Pt₂W [Immm, #71], platinum-site calcium, 5.56% Ca / MS-PBEl / density of states within about 0.4 eV of the Fermi level: 0.572 states/eV per atom
RuCaSr₂O₆ [Fm3̄m, #225] / OFR2 (remark: not the ground state) / density of states within about 0.4 eV of the Fermi level: 0.341 states/eV per atom / spin polarisation near the Fermi level: 74.34 % / largest spin moment on one atom: 1.293 μB
Co₇Zr₄Ge₆ [Im3̄m, #229] / DFT-LDA / density of states within about 0.4 eV of the Fermi level: 0.574 states/eV per atom
Al₇Ag [R3̄m, #166] / DFT (r2SCAN) / density of states within about 0.4 eV of the Fermi level: 0.330 states/eV per atom
ordered Sr₀.₇₅Ca₀.₂₅Al₂ [P3m1, #156], strontium-site lanthanum (next to 12 Al and 4 Sr), 1 in 9 / DFT (r2SCAN) / density of states within about 0.4 eV of the Fermi level: 0.457 states/eV per atom
Pb₂Na₃Cl₈ [P1̄, #2] / DFT (PBEsol) / density of states within about 0.4 eV of the Fermi level: 0.307 states/eV per atom
ZrTi3N [Pm-3m], neutral Zr vacancy, 35-atom cell / HSEsol / density of states within about 0.4 eV of the Fermi level: 0.675 states/eV per atom
ZrGe [Cmcm, #63] / DFT (PBEsol) / density of states within about 0.4 eV of the Fermi level: 0.373 states/eV per atom
ordered Ni₅Sn₀.₅Si₀.₅Se₂ [Cmmm, #65] / r²SCAN+rVV10 / density of states within about 0.4 eV of the Fermi level: 0.575 states/eV per atom / energy of mixing from Ni5SnSe2 and Ni5SiSe2 in the I4/mmm structure: 17.07 meV/atom
Ga₆Cu₆Y [C2/m, #12], neutral gallium vacancy defect (site 2 of 3), 26-atom cell / DFT (r2SCAN) / density of states within about 0.4 eV of the Fermi level: 0.309 states/eV per atom
ZnV2O4 [I41/amd], Mn substituting for V, 1 in 8 / hybrid DFT (HSE06) (remark: doubtful: the cell isn't fully relaxed) / density of states within about 0.4 eV of the Fermi level: 0.000 states/eV per atom / net spin moment of the cell: 2 μB / largest spin moment on one atom: 3.502 μB
ZnCu₆Pt [P4/mmm, #123], neutral antisite zinc on the copper sublattice (site 1 of 2), 32-atom cell / HISS / density of states within about 0.4 eV of the Fermi level: 0.203 states/eV per atom
PdCo₃La₄Ge₄N₄ [I4̄2m, #121] / DFT (r2SCAN) / density of states within about 0.4 eV of the Fermi level: 0.386 states/eV per atom / energy of mixing from LaPdGeN and LaCoGeN in the P4/nmm structure: 0.424 meV/atom
A15 PdV₃, vanadium-site arsenic, 1 in 24 / DFT (PBEsol) / density of states within about 0.4 eV of the Fermi level: 1.242 states/eV per atom
ordered BaSr₀.₂₅Ca₀.₇₅Bi [I4̄2m, #121] / DFT (PBEsol) / density of states within about 0.4 eV of the Fermi level: 1.184 states/eV per atom / shear modulus (Hill average): 9.36 GPa / Young's modulus (Hill average): 25.11 GPa / highest zone-centre vibration of the computed cell: 179.5 cm⁻¹ / energy of mixing from BaCaBi and BaSrBi in the P4/nmm structure: 6.629 meV/atom / Poisson's ratio (Hill average): 0.341
YScSe2 [R-3m] / DFT (r2SCAN) / density of states within about 0.4 eV of the Fermi level: 0.547 states/eV per atom